First-principles data

Task: estimate the r²SCAN result for a self-supporting film (orientation (10-11), thickness 1.07 nm) of hexagonal Si2 V1 (#180) (23-layer slab, Si-terminated on both sides, outermost Si–Si interlayer spacing 0.60 Å before relaxation, transport along [1-210] at 300 K) (remark: not checked against measurements; magnetic here, unlike the bulk, perhaps spuriously; functionals differ widely on its moments).
Answer: Sharvin conductance per unit width with E_F shifted by -0.2 eV 4.50 G₀/nm, Sharvin conductance per unit width with E_F shifted by -0.1 eV 3.92 G₀/nm, Sharvin conductance per unit width with E_F shifted by +0.1 eV 2.56 G₀/nm and Sharvin conductance per unit width with E_F shifted by +0.2 eV 2.43 G₀/nm

Q: What does r²SCAN give for a self-supporting film (orientation (100), thickness 1.22 nm) of cubic Al1 Pt1 (#198) (10 at. layers, each face Al/Pt-term. and cut 0.92 Å above next Al/Pt layer, ordered Cl(ads) on top face, 4.2 at./nm², T = 300 K, I ∥ lower-conductance in-plane <100>) (remark: not checked against measurements)?
A: The ballistic conductance per unit width is 4.06 G₀/nm, the ballistic conductance normalised to cross-sectional area is 0.258 ×10¹⁵ S/m², the specific ballistic conductance (G/A) divided by its bulk value is 1.27, the CRTA conductivity divided by the bulk value at identical τ is 1.10 and the ballistic conductance relative to the clean film along the same crystal direction is 0.827.

Q: What does PBEsol on rescaled r2SCAN geometries give for a self-supporting film (orientation (001), thickness 0.55 nm) of orthorhombic Hf1 Si2 (#63) (at 300 K, for charge transport in the [100] direction in a slab of 3 atomic planes) (remark: not checked against measurements)?
A: The Sharvin conductance per unit width with E_F shifted by -0.2 eV is 4.76 G₀/nm, the Sharvin conductance per unit width with E_F shifted by -0.1 eV is 5.06 G₀/nm, the Sharvin conductance per unit width with E_F shifted by +0.1 eV is 5.57 G₀/nm and the Sharvin conductance per unit width with E_F shifted by +0.2 eV is 5.44 G₀/nm.

Q: What does RPBE on rescaled r2SCAN geometries give for a free-standing 0.87 nm thick (111) film of TiSi2 (Fddd) (with a the shortest axis and c the longest, 14 atomic layers, both faces Si-terminated and cut 0.28 Å above the next Si layer, with 4.4 Cl atoms/nm² adsorbed in an ordered layer on the top face, 300 K, current along [10-1]) (remark: not checked against measurements)?
A: The ballistic conductance per unit width is 4.22 G₀/nm, the ballistic conductance normalised to cross-sectional area is 0.373 ×10¹⁵ S/m², the specific ballistic conductance (G/A) divided by its bulk value is 0.648 and the CRTA conductivity divided by the bulk value at identical τ is 0.356.

Q: What does RPBE on rescaled r2SCAN geometries give for a self-supporting film (orientation (112), thickness 3.05 nm) of tetragonal Al3 Hf1 (#139) (Al3Ti-type (D0₂₂), 13 atomic layers, at 300 K, current direction [11-1]) (remark: not checked against measurements)?
A: The Sharvin conductance per unit width with E_F shifted by -0.2 eV is 15.1 G₀/nm, the Sharvin conductance per unit width with E_F shifted by -0.1 eV is 14.1 G₀/nm, the Sharvin conductance per unit width with E_F shifted by +0.1 eV is 12.8 G₀/nm and the Sharvin conductance per unit width with E_F shifted by +0.2 eV is 11.5 G₀/nm.

Q: What does PBEsol on rescaled r2SCAN geometries give for a free-standing 1.16 nm thick (010) film of Cu3Al (Pmmn) (with the a axis shorter than b, 9 atomic layers, both faces Al/Cu-terminated, 300 K, current along [100]) (remark: not checked against measurements)?
A: The ballistic conductance per unit width is 13.8 G₀/nm, the ballistic conductance normalised to cross-sectional area is 0.925 ×10¹⁵ S/m², the specific ballistic conductance (G/A) divided by its bulk value is 0.876 and the CRTA conductivity divided by the bulk value at identical τ is 0.928.

Q: What does r²SCAN give for a self-supporting film (orientation (11-20), thickness 1.23 nm) of trigonal Al3 Cu2 (#164) (at 300 K, for charge transport in the [0001] direction in a slab of 6 atomic planes) (remark: not checked against measurements)?
A: The Sharvin conductance per unit width with E_F shifted by -0.2 eV is 8.00 G₀/nm, the Sharvin conductance per unit width with E_F shifted by -0.1 eV is 8.29 G₀/nm, the Sharvin conductance per unit width with E_F shifted by +0.1 eV is 8.01 G₀/nm and the Sharvin conductance per unit width with E_F shifted by +0.2 eV is 8.11 G₀/nm.

Q: What does r²SCAN give for a self-supporting film (orientation (110), thickness 2.29 nm) of cubic Al2 Pt1 (#225) (at 300 K, for charge transport in the [001] direction in a slab of 11 atomic planes) (remark: not checked against measurements)?
A: The ballistic conductance per unit width is 20.7 G₀/nm, the ballistic conductance normalised to cross-sectional area is 0.700 ×10¹⁵ S/m², the specific ballistic conductance (G/A) divided by its bulk value is 0.760 and the CRTA conductivity divided by the bulk value at identical τ is 0.541.

Task: estimate the r²SCAN result for a self-supporting film (orientation (001), thickness 1.17 nm) of tetragonal As1 Ta1 (#109) (8 atomic layers thick, inequivalent surfaces, Ta-terminated top covered by an ordered fluorine overlayer at 8.4 atoms nm⁻², T = 300 K, current ∥ the less conductive in-plane ⟨100⟩ axis) (remark: not checked against measurements).
Answer: ballistic conductance per unit width 2.77 G₀/nm, ballistic conductance normalised to cross-sectional area 0.183 ×10¹⁵ S/m², specific ballistic conductance (G/A) divided by its bulk value 4.49 and CRTA conductivity divided by the bulk value at identical τ 2.84

Q: What does r²SCAN give for a self-supporting film (orientation (110), thickness 0.21 nm) of cubic Al1 Os1 (#221) (1-atomic-layer slab, [1-10] transport direction, 300 K) (remark: not checked against measurements; the relaxation wasn't fully converged; magnetic here, unlike the bulk, perhaps spuriously)?
A: The Sharvin conductance per unit width with E_F shifted by -0.2 eV is 4.74 G₀/nm, the Sharvin conductance per unit width with E_F shifted by -0.1 eV is 4.40 G₀/nm, the Sharvin conductance per unit width with E_F shifted by +0.1 eV is 4.16 G₀/nm and the Sharvin conductance per unit width with E_F shifted by +0.2 eV is 4.18 G₀/nm.

Q: What does r²SCAN give for a self-supporting film (orientation (111), thickness 0.76 nm) of cubic Co1 Si1 (#198) (top surface Co-terminated (cut 0.71 Å above the next Si layer), bottom surface different, 12 atomic layers, ordered N coverage of 3 nm⁻² on top only, 300 K, I ∥ [10-1]) (remark: not checked against measurements; magnetic here, unlike the bulk, perhaps spuriously; functionals differ widely on its moments)?
A: The Sharvin conductance per unit width with E_F shifted by -0.2 eV is 1.83 G₀/nm, the Sharvin conductance per unit width with E_F shifted by -0.1 eV is 1.18 G₀/nm, the Sharvin conductance per unit width with E_F shifted by +0.1 eV is 1.47 G₀/nm and the Sharvin conductance per unit width with E_F shifted by +0.2 eV is 1.25 G₀/nm.

Task: estimate the r²SCAN result for a self-supporting film (orientation (100), thickness 1.28 nm) of orthorhombic Ni1 Si1 (#62) (20 atomic layers thick, terminated on each side by Si 0.87 Å above the next Ni plane before relaxation, ordered top-side Cl adsorption at 5.4×10¹⁴ atoms/cm², [010] transport at 300 K) (remark: not checked against measurements).
Answer: ballistic conductance per unit width 7.98 G₀/nm, ballistic conductance normalised to cross-sectional area 0.484 ×10¹⁵ S/m², specific ballistic conductance (G/A) divided by its bulk value 0.854, CRTA conductivity divided by the bulk value at identical τ 0.556 and ballistic conductance relative to the clean film along the same crystal direction 0.937

Q: What does r²SCAN give for a self-supporting film (orientation (0001), thickness 1.32 nm) of hexagonal Nb1 Si2 (#180) (at 300 K, for charge transport in the [11-20] direction in a slab of 6 atomic planes) (remark: not checked against measurements)?
A: The ballistic conductance per unit width is 7.74 G₀/nm, the ballistic conductance normalised to cross-sectional area is 0.455 ×10¹⁵ S/m², the specific ballistic conductance (G/A) divided by its bulk value is 1.27 and the CRTA conductivity divided by the bulk value at identical τ is 0.928.

Task: estimate the r²SCAN result for a self-supporting film (orientation (110), thickness 0.62 nm) of cubic Os1 Si1 (#221) (at 300 K, for charge transport in the [001] direction in a slab of 3 atomic planes) (remark: not checked against measurements).
Answer: ballistic conductance per unit width 7.78 G₀/nm, ballistic conductance normalised to cross-sectional area 0.967 ×10¹⁵ S/m², specific ballistic conductance (G/A) divided by its bulk value 2.23 and CRTA conductivity divided by the bulk value at identical τ 1.11

Q: What does r²SCAN give for a self-supporting film (orientation (0001), thickness 1.86 nm) of hexagonal Ti (#194) (at 300 K, for charge transport in the [1-100] direction in a slab of 8 atomic planes) (remark: not checked against measurements; magnetic here, unlike the bulk, perhaps spuriously; functionals differ widely on its moments)?
A: The Sharvin conductance per unit width with E_F shifted by -0.2 eV is 11.7 G₀/nm, the Sharvin conductance per unit width with E_F shifted by -0.1 eV is 11.9 G₀/nm, the Sharvin conductance per unit width with E_F shifted by +0.1 eV is 16.1 G₀/nm and the Sharvin conductance per unit width with E_F shifted by +0.2 eV is 20.0 G₀/nm.

Task: estimate the PBEsol on rescaled r2SCAN geometries result for a self-supporting film (orientation (111), thickness 3.11 nm) of cubic Ir (#225) (thickness: 14 atomic layers, top-side adsorbate: ordered N at 7.8 atoms/nm², temperature: 300 K, transport direction: [1-21]) (remark: not checked against measurements).
Answer: Sharvin conductance per unit width with E_F shifted by -0.2 eV 60.1 G₀/nm, Sharvin conductance per unit width with E_F shifted by -0.1 eV 61.4 G₀/nm, Sharvin conductance per unit width with E_F shifted by +0.1 eV 59.2 G₀/nm and Sharvin conductance per unit width with E_F shifted by +0.2 eV 58.7 G₀/nm

Q: What does r²SCAN give for a self-supporting film (orientation (001), thickness 0.57 nm) of tetragonal P1 Ta1 (#109) (4 atomic layers thick, inequivalent surfaces, Ta-terminated top covered by an ordered fluorine overlayer at 9 atoms nm⁻², T = 300 K, current ∥ the less conductive in-plane ⟨100⟩ axis) (remark: not checked against measurements)?
A: The ballistic conductance per unit width is 2.35 G₀/nm, the ballistic conductance normalised to cross-sectional area is 0.320 ×10¹⁵ S/m², the specific ballistic conductance (G/A) divided by its bulk value is 6.27 and the CRTA conductivity divided by the bulk value at identical τ is 3.28.

Task: estimate the PBEsol on rescaled r2SCAN geometries result for a self-supporting film (orientation (100), thickness 1.68 nm) of orthorhombic Pt1 Si1 (#62) (atomic layers: 24, termination: Si on Pt (both faces), unrelaxed first interlayer spacing: 0.96 Å, temperature: 300 K, current direction: [010]) (remark: not checked against measurements).
Answer: Sharvin conductance per unit width with E_F shifted by -0.2 eV 9.32 G₀/nm, Sharvin conductance per unit width with E_F shifted by -0.1 eV 8.51 G₀/nm, Sharvin conductance per unit width with E_F shifted by +0.1 eV 7.18 G₀/nm and Sharvin conductance per unit width with E_F shifted by +0.2 eV 7.26 G₀/nm

Q: What does PBEsol + non-self-consistent spin-orbit coupling on rescaled r2SCAN geometries give for a self-supporting film (orientation (110), thickness 1.12 nm) of cubic W (#229) (thickness: 5 atomic layers, top-side adsorbate: ordered Cl at 7 atoms/nm², temperature: 300 K, transport direction: [001]) (remark: not checked against measurements; the adsorbed atoms are so close that they probably repel and overlap)?
A: The ballistic conductance per unit width is 10.9 G₀/nm, the ballistic conductance normalised to cross-sectional area is 0.754 ×10¹⁵ S/m², the specific ballistic conductance (G/A) divided by its bulk value is 0.847, the CRTA conductivity divided by the bulk value at identical τ is 0.613 and the ballistic conductance relative to the clean film along the same crystal direction is 0.672.

Task: estimate the r²SCAN result for a free-standing 4.71 nm thick (010) film of ZrSi2 (Cmcm) (31 atomic layers, both faces Si-terminated and cut 2.14 Å above the next Zr layer, 300 K, current along [001]) (remark: not checked against measurements).
Answer: Sharvin conductance per unit width with E_F shifted by -0.2 eV 21.5 G₀/nm, Sharvin conductance per unit width with E_F shifted by -0.1 eV 22.5 G₀/nm, Sharvin conductance per unit width with E_F shifted by +0.1 eV 24.0 G₀/nm and Sharvin conductance per unit width with E_F shifted by +0.2 eV 26.1 G₀/nm

Task: estimate the PBEsol on rescaled r2SCAN geometries result for a self-supporting film (orientation (001), thickness 2.12 nm) of tetragonal Al3 Os2 (#139) (atomic layers: 15, termination: Al on Os (both faces), unrelaxed first interlayer spacing: 1.26 Å, temperature: 300 K, current direction: [010]) (remark: not checked against measurements).
Answer: ballistic conductance per unit width 14.6 G₀/nm, ballistic conductance normalised to cross-sectional area 0.533 ×10¹⁵ S/m², specific ballistic conductance (G/A) divided by its bulk value 0.956 and CRTA conductivity divided by the bulk value at identical τ 1.04

Task: estimate the RPBE on rescaled r2SCAN geometries result for a self-supporting film (orientation (110), thickness 1.14 nm) of cubic Cu (#225) (thickness: 9 atomic layers, top-side adsorbate: ordered F at 5.5 atoms/nm², temperature: 300 K, transport direction: [001]) (remark: not checked against measurements).
Answer: Sharvin conductance per unit width with E_F shifted by -0.2 eV 10.1 G₀/nm, Sharvin conductance per unit width with E_F shifted by -0.1 eV 11.0 G₀/nm, Sharvin conductance per unit width with E_F shifted by +0.1 eV 10.7 G₀/nm and Sharvin conductance per unit width with E_F shifted by +0.2 eV 11.2 G₀/nm

Q: What does r²SCAN give for a self-supporting film (orientation (11-20), thickness 3.01 nm) of hexagonal Os (#194) (at 300 K, for charge transport in the [1-100] direction in a slab of 22 atomic planes) (remark: not checked against measurements; magnetic here, unlike the bulk, perhaps spuriously; functionals differ widely on its moments)?
A: The Sharvin conductance per unit width with E_F shifted by -0.2 eV is 24.6 G₀/nm, the Sharvin conductance per unit width with E_F shifted by -0.1 eV is 24.2 G₀/nm, the Sharvin conductance per unit width with E_F shifted by +0.1 eV is 23.9 G₀/nm and the Sharvin conductance per unit width with E_F shifted by +0.2 eV is 24.4 G₀/nm.

Task: estimate the PBEsol on rescaled r2SCAN geometries result for a self-supporting film (orientation (010), thickness 0.37 nm) of orthorhombic Ni2 Si1 (#62) (at 300 K, for charge transport in the [001] direction in a slab of 2 atomic planes) (remark: not checked against measurements).
Answer: Sharvin conductance per unit width with E_F shifted by -0.2 eV 5.05 G₀/nm, Sharvin conductance per unit width with E_F shifted by -0.1 eV 4.92 G₀/nm, Sharvin conductance per unit width with E_F shifted by +0.1 eV 5.15 G₀/nm and Sharvin conductance per unit width with E_F shifted by +0.2 eV 4.36 G₀/nm

Task: estimate the r²SCAN result for a self-supporting film (orientation (10-11), thickness 0.42 nm) of hexagonal Re (#194) (4 atomic layers, both surfaces Re-terminated and cleaved 0.35 Å above the next layer, T = 300 K, transport along [11-2-3]) (remark: not checked against measurements).
Answer: Sharvin conductance per unit width with E_F shifted by -0.2 eV 7.14 G₀/nm, Sharvin conductance per unit width with E_F shifted by -0.1 eV 6.75 G₀/nm, Sharvin conductance per unit width with E_F shifted by +0.1 eV 4.31 G₀/nm and Sharvin conductance per unit width with E_F shifted by +0.2 eV 5.99 G₀/nm

Task: estimate the r²SCAN result for a self-supporting film (orientation (0001), thickness 0.77 nm) of hexagonal Al3 Ir1 (#194) (6 atomic layers thick, Al outermost and Al/Ir second on each side, 1.32 Å apart before relaxation, current in the [11-20] direction at 300 K) (remark: not checked against measurements; magnetic here, unlike the bulk, perhaps spuriously; another spin state competes).
Answer: ballistic conductance per unit width 5.51 G₀/nm, ballistic conductance normalised to cross-sectional area 0.552 ×10¹⁵ S/m², specific ballistic conductance (G/A) divided by its bulk value 2.35, CRTA conductivity divided by the bulk value at identical τ 2.68 and proportion of the ballistic conductance G_bal in the spin channel with the higher transmission 50 %

Q: What does RPBE on rescaled r2SCAN geometries give for a self-supporting film (orientation (101), thickness 0.75 nm) of tetragonal Al2 Cu1 (#140) (12 atomic layers thick, terminated on each side by Al 0.34 Å above the next Cu plane before relaxation, ordered top-side Cl adsorption at 4.3×10¹⁴ atoms/cm², [1-1-1] transport at 300 K) (remark: not checked against measurements)?
A: The ballistic conductance per unit width is 5.44 G₀/nm, the ballistic conductance normalised to cross-sectional area is 0.552 ×10¹⁵ S/m², the specific ballistic conductance (G/A) divided by its bulk value is 0.568, the CRTA conductivity divided by the bulk value at identical τ is 0.296 and the ballistic conductance relative to the clean film along the same crystal direction is 0.867.

Q: What does PBEsol on rescaled r2SCAN geometries give for a self-supporting film (orientation (111), thickness 1.16 nm) of cubic C1 Ta1 (#225) (9 atomic layers, Ta-terminated on both sides, T = 300 K, transport along [10-1]) (remark: not checked against measurements)?
A: The ballistic conductance per unit width is 6.15 G₀/nm, the ballistic conductance normalised to cross-sectional area is 0.413 ×10¹⁵ S/m², the specific ballistic conductance (G/A) divided by its bulk value is 0.382 and the CRTA conductivity divided by the bulk value at identical τ is 0.159.

Q: What does RPBE on rescaled r2SCAN geometries give for a free-standing 0.68 nm thick (11-20) film of Ru (P63/mmc) (5 atomic layers, with 5 Cl atoms/nm² adsorbed in an ordered layer on the top face, 300 K, current along [0001]) (remark: not checked against measurements; functionals differ widely on its moments)?
A: The Sharvin conductance per unit width with E_F shifted by -0.2 eV is 8.30 G₀/nm, the Sharvin conductance per unit width with E_F shifted by -0.1 eV is 8.25 G₀/nm, the Sharvin conductance per unit width with E_F shifted by +0.1 eV is 8.07 G₀/nm and the Sharvin conductance per unit width with E_F shifted by +0.2 eV is 8.71 G₀/nm.

Q: What does PBEsol on rescaled r2SCAN geometries give for a self-supporting film (orientation (0001), thickness 0.52 nm) of trigonal Al3 Pt2 (#164) (atomic layers: 5, termination: Al on Pt (both faces), unrelaxed first interlayer spacing: 0.97 Å, temperature: 300 K, current direction: [11-20]) (remark: not checked against measurements)?
A: The Sharvin conductance per unit width with E_F shifted by -0.2 eV is 4.19 G₀/nm, the Sharvin conductance per unit width with E_F shifted by -0.1 eV is 5.00 G₀/nm, the Sharvin conductance per unit width with E_F shifted by +0.1 eV is 3.37 G₀/nm and the Sharvin conductance per unit width with E_F shifted by +0.2 eV is 2.65 G₀/nm.

Q: What does RPBE on rescaled r2SCAN geometries give for a self-supporting film (orientation (11-20), thickness 0.65 nm) of hexagonal Mo1 P1 (#187) (thickness: 4 atomic layers, top-side adsorbate: ordered Cl at 5.6 atoms/nm², temperature: 300 K, transport direction: [0001]) (remark: not checked against measurements; functionals differ widely on its moments; the adsorbed atoms are so close that they probably repel and overlap)?
A: The Sharvin conductance per unit width with E_F shifted by -0.2 eV is 4.54 G₀/nm, the Sharvin conductance per unit width with E_F shifted by -0.1 eV is 4.67 G₀/nm, the Sharvin conductance per unit width with E_F shifted by +0.1 eV is 4.47 G₀/nm and the Sharvin conductance per unit width with E_F shifted by +0.2 eV is 5.07 G₀/nm.

Task: estimate the PBEsol on rescaled r2SCAN geometries result for a free-standing 1.78 nm thick (10-10) film of Ta2N (P-3m1) (20 atomic layers, both faces Ta-terminated and cut 0.89 Å above the next Ta layer, 300 K, current along [1-210]) (remark: not checked against measurements; functionals differ widely on its moments).
Answer: Sharvin conductance per unit width with E_F shifted by -0.2 eV 12.3 G₀/nm, Sharvin conductance per unit width with E_F shifted by -0.1 eV 12.6 G₀/nm, Sharvin conductance per unit width with E_F shifted by +0.1 eV 13.4 G₀/nm and Sharvin conductance per unit width with E_F shifted by +0.2 eV 13.8 G₀/nm